* CoSi$_4$ in P3$_1$21, neutral silicon vacancy (site 2 of 3), 30-atom cell: r²SCAN mean outward shift of the defect site's first shell of neighbours 0.000 Å, largest shift of a host atom 0.214 Å
* WMoS$_3$Se in Pmn2$_1$, two-dimensional crystal, 2 layers: r2SCAN+rVV10 (remark: doubtful) ionization energy 5.90 eV
* Ir$_7$Rh$_3$ in C2/m, (010) face, 7.6 Å film: LDA density of states within about 0.2 eV of the Fermi level 1.598 states/eV per atom
* alpha-TeO2 in P41212, (101) surface, 4.1 Å film: TM electron affinity 3.62 eV